Computed values

compound & case & method & remark & average Sr bond length [angstrom] & minimum first-shell bond length R_min of Sr [angstrom] & effective coordination number of Sr & maximum displacement of strontium atoms from their ideal sites [angstrom] & average Ti bond length [angstrom] & minimum first-shell bond length R_min of Ti [angstrom] \\
\hline
Ruddlesden-Popper-type Sr₄Ti₃O₁₀ with tin substituting for 2 of the titanium atoms in 2 formula units & lowest arrangement found, stress-free, space group Cmce & r2SCAN+rVV10 & not checked against measurements; the Ruddlesden-Popper cell can't hold tilts that may lower it; functionals give different space groups & 2.694 & 2.467 & 9.5 & 0.12 & 1.960 & 1.938 \\